rVV10 gives a 2D sheet of Pt5Se9Te in Cm (1 layer) a cleavage energy of 0.51 J/m².
SCAN+rVV10 gives the (001) Ta3Mo surface in Pmma (9.2 Å film) an electron work function of 4.93 eV.
HSE06 hybrid DFT predicts that a neutral Te antisite on the Se site (Te_Se) in KScSeTe in R3m (28-atom cell, from the pure elements) (remark: doubtful: it includes the strain energy of another functional's geometry) has a formation energy of 0.78 eV.
r2SCAN+SOC gives Cd substituting for Ag (site 1 of 3) in Ag2Cu in P-3m1 (1 in 24) a N(E) within ~0.4 eV of EF of 0.267 states/eV per atom.
DFT-LDA gives the (101) surface of FeSi2 in P4/mmm (11.9 Å film) (remark: doubtful: it includes the strain energy of another functional's geometry) a surface energy per unit area of 1.89 J/m².
r2SCAN meta-GGA predicts that Ti6WIr5 in Cmmm has an a of 4.302 Å, a unit cell dimension b of 12.91 Å, a length of lattice vector c of 6.456 Å, a theoretical density of 13.26 g/cc, an average nearest-neighbor distance of 2.672 Å and a separation of the closest pair of atoms of 2.657 Å.
GGA-PBEsol gives a neutral Zn-site vacancy (V_Zn) (next to 10 Pt and 2 Zn) in Pt5Zn3 in Cmmm (32-atom cell, Pt-rich) a formation energy of 1.20 eV.
r2SCAN meta-GGA predicts that As substituting for N (site 1 of 4) in Ga2Al5N7 in Imm2 (7.14% As) has a calculated widest band gap in the vicinity of the Fermi level of 1.907 eV and a calculated HOMO-LUMO gap of 1.907 eV.
r2SCAN meta-GGA predicts that Hf substituting for Ti (site 3 of 3) in Ti5B6 in Cmmm (1 in 20) has an a of 3.045 Å, a unit cell dimension b of 22.31 Å, a length of lattice vector c of 3.277 Å, a mean dopant–neighbour distance over the 7 closest atoms of 2.430 Å and a change in average atomic volume of 1.139 %.
GGA-PBEsol gives a neutral Mg vacancy in MgTi2C in R-3m (28-atom cell, from the pure elements) a formation energy of 1.57 eV.
r2SCAN meta-GGA predicts that the (110) HfZr3N4 surface in P4/mmm (4.5 Å film) has an average nearest-neighbor distance of 2.194 Å, a slab thickness between the outermost nuclei of 2.626 Å and a separation of the closest pair of atoms of 2.109 Å.
MS0 gives the (110) Sc2SiSe surface in Cmcm (7.6 Å film) (remark: doubtful: it includes the strain energy of another functional's geometry) a surface energy per unit area of 1.49 J/m².
r2SCAN meta-GGA predicts that Co4Ni3 in P63/m has an a of 6.551 Å and a length of lattice vector c of 3.990 Å.
HSE06 hybrid DFT predicts that AuAg4Sn in Pm has a V/N of 18.7 Å^3/atom.
r2SCAN meta-GGA gives the (10-10) surface of MgYNi2Si2 in P-3m1 (17.4 Å film) an electron work function of 4.72 eV.
GGA-PBEsol gives a neutral Cu antisite on the Ti site (Cu_Ti) (site 2 of 3) in Ti5CuAl4 in P4/mmm (40-atom cell) a N(E) within ~0.4 eV of EF of 0.869 states/eV per atom.
DFT-LDA predicts that Ti4C3O in Cmmm has a N(E) within ~0.4 eV of EF of 0.327 states/eV per atom.
r2SCAN meta-GGA gives a neutral Hf-site vacancy (V_Hf) (site 2 of 2) in Hf4ZnGaN2 in P-6m2 (32-atom cell) a N(E) within ~0.4 eV of EF of 0.355 states/eV per atom.
WC gives a 2D sheet of Mo5Se8Te2 a calculated widest band gap in the vicinity of the Fermi level of 1.323 eV and a calculated HOMO-LUMO gap of 1.323 eV.
HSE06+D3 predicts that Sb4TeSe3Br4 in P3m1 has a theoretical density of 5.174 g/cc, an average nearest-neighbor distance of 2.790 Å, an a of 8.146 Å, a length of lattice vector c of 6.542 Å, a mean interatomic distance between tellurium and its 3 nearest neighbouring atoms of 2.970 Å and a mean interatomic distance between selenium and its 3 nearest neighbouring atoms of 2.767 Å.
GGA-PBEsol predicts that TeO2 in Fdd2 (remark: doubtful: it relaxed to a cell whose proportions differ from the given one's by over 8%) has a formation energy per atom of -1.04 eV atom⁻¹. Experimentally, TeO2 (P41212) has a formation enthalpy of -77.3 kcal/mol, or -1.12 eV/atom (298 K).
r2SCAN meta-GGA gives Cd substituting for In (Cd_In) (site 2 of 2) in SrLa5In4 in P4/mmm (1 in 16) a N(E) within ~0.4 eV of EF of 0.969 states/eV per atom.
PET-OMAD-S (machine-learned potential) predicts that AgPd3Zn2Si4 in C2 has a formation energy per atom of -0.26 eV atom⁻¹.
r2SCAN+D3(BJ) gives Hf2S3Se in Pm a V/N of 23.1 Å^3/atom.